Calculated properties

Q: What does r2SCAN+rVV10 give for a Ti atom (bonded to 4 Cl, and to Ge of the surface) of intact adsorbed TiCl4 on bare Ge(100), with buckled dimers (p(2×2)) (coverage 0.78 per nm²)?
A: The min. Ti-Cl bond distance is 2.18 angstrom, the distance from Ti to its farthest bonded Cl neighbor is 2.42 angstrom, the d(Ti–Ge_surf) is 2.60 angstrom and the height above the topmost non-hydrogen atom of the adsorbate-free surface is 1.7 angstrom.